{"formula": "InBiS2", "sg": "R-3m", "xc": "mBEEF", "formation energy from the elements [eV/atom]": -0.30}
{"formula": "BaSrAu2P2", "sg": "P-3m1", "xc": "PET-OMAD-S (machine-learned potential)", "formation energy from the elements [eV/atom]": -0.92}
{"formula": "ZrNbMoIr", "sg": "F-43m", "xc": "MACE-MPA-0 (machine-learned potential)", "formation energy from the elements [eV/atom]": -0.41}
{"formula": "PdPtSi2", "sg": "Pmc21", "xc": "PET-OMat-S (machine-learned potential)", "formation energy from the elements [eV/atom]": -0.60}